gaseous ScI2(OH), name: hydroxodiiodoscandium
functional: r²SCAN-D4//ωB97X-D3(BJ)
remark: not checked against measurements
vertical ionization energy: 8.97 eV
adiabatic ionization energy (AIE) including structural rearrangement of the cation: 8.75 eV
EA_adiab: 1.57 eV

gaseous Au(CNMe), name: (methyl isocyanide)gold
functional: r²SCAN-D4//ωB97X-D3(BJ)
remark: not checked against measurements
vertical ionization energy: 6.71 eV
IE_ad: 6.56 eV
adiabatic electron affinity (AEA) with the anion as a loose complex of fragments: 1.50 eV
VDE of the anionic complex of weakly interacting fragments: 2.79 eV